Computed values

Ca2PdZn (P4/mmm) / DFT-r2SCAN / plasma energy 5.82 eV / square root of the mean-square Fermi velocity 6.82 ×10⁵ m/s / ρλ 10.8 ×10⁻¹⁶ Ω m² / lowest plasma frequency ω_p 4.85 eV / maximum plasma energy ħω_p 6.26 eV / ρ_0λ along the best axis 9.87 ×10⁻¹⁶ Ω m²
strontium copper bismuth arsenide (Sr₂Cu₄BiAs₃) (P4̄m2) / DFT-r2SCAN / reflectance at 450 nm 42 % / reflectance at 550 nm 37 % / reflectance at 633 nm 29 % / reflectance at 650 nm 30 %